AM05 run on K2La2ZrSn3O12 (space group I4mm, No. 107) (remark: doubtful: it includes the strain energy of another functional's geometry) finished: energy of mixing from KLaSn2O6 and KLaZr2O6 in the P4/mmm structure = -11.68 meV/atom